Simulation summary

We ran derived from Boltzmann transport at a constant relaxation time (r2SCAN's bands fitted to HSE06's, with spin-orbit coupling), and from Boltzmann transport with scattering in proportion to the density of states (r2SCAN's bands fitted to HSE06's, with spin-orbit coupling) on ZnPo (space group F-43m, no. 216) and found that its Seebeck coefficient without doping at 300 K on which both models agree is -67 μV/K.

When HfTeS (space group C2/m, no. 12) (temperature: 300, bands: hse06) is calculated with derived from Boltzmann transport at a constant relaxation time (r2SCAN's bands fitted to HSE06's, with spin-orbit coupling), and from Boltzmann transport with scattering in proportion to the density of states (r2SCAN's bands fitted to HSE06's, with spin-orbit coupling), the Seebeck coefficient without doping at 300 K on which both models agree is 4 μV/K.

We ran derived from Boltzmann transport at a constant relaxation time (r2SCAN's bands fitted to HSE06's, with spin-orbit coupling), and from Boltzmann transport with scattering in proportion to the density of states (r2SCAN's bands fitted to HSE06's, with spin-orbit coupling) on Li2LaScHg2Sb4 (space group P-3m1, no. 164) (temperature: 300, bands: hse06) and found that its Seebeck coefficient without doping at 300 K on which both models agree is 0.0 μV/K.

We ran derived from Boltzmann transport at a constant relaxation time (r2SCAN's bands fitted to HSE06's, with spin-orbit coupling), and from Boltzmann transport with scattering in proportion to the density of states (r2SCAN's bands fitted to HSE06's, with spin-orbit coupling) on La2BiO2 (space group Cmce, no. 64) (temperature: 300, bands: hse06) and found that its Seebeck coefficient without doping at 300 K on which both models agree is 272 μV/K.

When Si7C (space group P-43m, no. 215) is calculated with derived from Boltzmann transport at a constant relaxation time (r2SCAN's bands fitted to HSE06's, with spin-orbit coupling), and from Boltzmann transport with scattering in proportion to the density of states (r2SCAN's bands fitted to HSE06's, with spin-orbit coupling), the Seebeck coefficient without doping at 300 K on which both models agree is -44 μV/K.

When BiCuTeSe (space group R3m, no. 160) (temperature: 300, bands: hse06) is calculated with derived from Boltzmann transport at a constant relaxation time (r2SCAN's bands fitted to HSE06's, with spin-orbit coupling), and from Boltzmann transport with scattering in proportion to the density of states (r2SCAN's bands fitted to HSE06's, with spin-orbit coupling), the Seebeck coefficient without doping at 300 K on which both models agree is -102 μV/K.

We ran derived from Boltzmann transport at a constant relaxation time (r2SCAN's bands fitted to HSE06's, with spin-orbit coupling), and from Boltzmann transport with scattering in proportion to the density of states (r2SCAN's bands fitted to HSE06's, with spin-orbit coupling) on ordered Sn0.75Ge0.25 (space group Pmc21, no. 26) (temperature: 300, bands: hse06) and found that its Seebeck coefficient without doping at 300 K on which both models agree is -30 μV/K.

We ran derived from Boltzmann transport at a constant relaxation time (r2SCAN's bands fitted to HSE06's, with spin-orbit coupling), and from Boltzmann transport with scattering in proportion to the density of states (r2SCAN's bands fitted to HSE06's, with spin-orbit coupling) on Li2LaScMg2Sb4 (space group P-3m1, no. 164) (temperature: 300, bands: hse06) and found that its Seebeck coefficient without doping at 300 K on which both models agree is 0.0 μV/K.

We ran derived from Boltzmann transport at a constant relaxation time (r2SCAN's bands fitted to HSE06's, with spin-orbit coupling), and from Boltzmann transport with scattering in proportion to the density of states (r2SCAN's bands fitted to HSE06's, with spin-orbit coupling) on AlSi6As (space group P3m1, no. 156) and found that its Seebeck coefficient without doping at 300 K on which both models agree is -146 μV/K.

When La5Ge3N (space group P63/mcm, no. 193) (temperature: 300, bands: hse06) is calculated with derived from Boltzmann transport at a constant relaxation time (r2SCAN's bands fitted to HSE06's, with spin-orbit coupling), and from Boltzmann transport with scattering in proportion to the density of states (r2SCAN's bands fitted to HSE06's, with spin-orbit coupling), the Seebeck coefficient without doping at 300 K on which both models agree is 0.0 μV/K.